bare TiN(100), Cl atom (bonded to Ti of the surface) of reacted SiMe2Cl2 (split into C2H6ClSi (on Ti) and Cl (on Ti)), coverage 0.86 per nm² by RPBE ΔSCF on r2SCAN+rVV10 geometries (remark: not checked against measurements; other products may be lower) → core-level Cl 2p3/2 binding-energy shift (relative to Cl bonded to Si in gaseous SiMe2Cl2, after adding the adsorbate-free surface's work function) -5.07 eV
hydroxyl-covered (0001) face of alpha-Al2O3 bearing 15.3 bridged OH groups per square nanometre, Cl atom (in ClHSi; bonded to Si; accepting an H bond from O) of the adsorbed product of the step O-H* + O-SiHCl2* → (O)2SiHCl* + HCl (earlier: SiHCl3 binds at O-H and loses Cl as HCl), surface coverage 0.73 nm⁻² by HSE06 ΔSCF on r2SCAN+rVV10 geometries (remark: not checked against measurements; the product may have lower forms) → Cl 2p3/2 core-level shift (CLS) from the line of Cl bound to Si in gas-phase SiHCl3 -3.57 eV
Ir(111)-(2×2) with 0.25 ML of O in fcc sites, Cl atom (bonded to Mo; Cl-Mo 2.26 Å; one of 2 alike) of intact adsorbed MoCl5, surface coverage 0.98 nm⁻² by r2SCAN ΔSCF on r2SCAN+rVV10 geometries (remark: not checked against measurements; may be in another magnetic state; at best metastable, as a reacted form is lower; a bond of the surface opens) → ΔBE(Cl 2p3/2) vs. Cl bonded to H in HCl(g) (adsorbate-free surface work function Φ added) -4.46 eV, Cl 2p3/2 BE shift, initial-state part (adsorbate-free surface WF added, reference: Cl bonded to H in gas-phase HCl) 0.18 eV, electronic relaxation part of the work-function-corrected chlorine 2p3/2 XPS shift vs. Cl attached to H in HCl vapour (Φ of the adsorbate-free surface added) -4.64 eV
aminated (001)-oriented monoclinic HfO2 with surface densities of 3.8 nm⁻² for bridging NH2 and 3.8 nm⁻² for bridging OH, Cl atom (bonded to B, and to Hf of the surface; accepting an H bond from N) of intact adsorbed BCl3, surface coverage 0.95 nm⁻² by HSE06 ΔSCF on r2SCAN+rVV10 geometries (remark: not checked against measurements; the surface is metastable, as it has a lower form) → Cl 2p3/2 core-level shift (CLS) from the line of Cl bound to B in gas-phase BCl3 -3.27 eV